Computed values

crystal, space group, system, functional, remark, result
Cd3Zn4Se7, No. 146, "neutral Se vacancy (next to 2 Cd and 2 Zn), 28-atom cell", LC-ωPBE, -, calculated largest energy gap near the Fermi level 6.266 eV; calculated energy separation between the highest filled and lowest empty states 6.266 eV
Zr5BSn3, P63/mcm, "neutral Sn vacancy, 36-atom cell, from the pure elements", optB86b-vdW, doubtful: it includes the strain energy of another functional's geometry, E_f 3.81 eV